Q: What does DD-PBE0 on HSE06 geometries give for the Al<sub>Si</sub>–V<sub>N</sub> center in sinoite (Si<sub>2</sub>N<sub>2</sub>O) (charge +1, spin 1/2, about C1 symmetry, nucleus: Si with 1 O at 1.62 Å and 3 N at 1.71 to 1.75 Å, 2.89 Å from the atom with the most spin) (remark: this charge is never the stable one; not fully relaxed)?
A: The Voronoi spin population of the atom is 0.006 electrons.

Q: What does r²SCAN ΔSCF on r²SCAN+rVV10 geometries give for a Sn atom (in C6H18N3Sn; bonded to 3 N, and to Ir of the surface) of reacted Sn(NMe2)4 (split into C6H18N3Sn (on Ir) and C2H6N (on Ir)) on adsorbate-free Ir(111) (surface coverage 0.98 nm⁻²) (remark: its lab check passed, but had no case like this; its calibration, in a metal, may not carry over; other products may be lower)?
A: The Sn 3d5/2 BE (vs. E<sub>F</sub>, one-point calibration to experiment) is 485.76 eV.